* monoclinic HfO2, V_Hf-V_O, charge -3, spin 1/2, on the O site with 3 Hf at a mean 2.08 Å, about C1 symmetry, nucleus: Hf with 6 O at 2.03 to 2.23 Å, with the most spin: PBEsol on HSE06 geometries (remark: hardly checked against measurements for such a metal; the orbital term is left out, and may be large; the isotropic part lacks core polarization) isotropic ¹⁷⁷Hf hyperfine coupling a 260 MHz, axial ¹⁷⁷Hf hyperfine coupling b (A∥ = a + 2b) 15.0 MHz
* HfZrO4 (Pc, no. 7), Si_Hf center, polar orthorhombic phase, Hf and Zr in alternate (001) planes, charge +1, spin 1/2, about C1 symmetry, nucleus: Hf with 7 O at 2.08 to 2.22 Å, 3.49 Å from the atom with the most spin: hybrid DFT (HSE06) (remark: the isotropic part lacks core polarization) isotropic ¹⁷⁷Hf hyperfine coupling a -8.39 MHz, axial ¹⁷⁷Hf hyperfine coupling b (A∥ = a + 2b) 0.23 MHz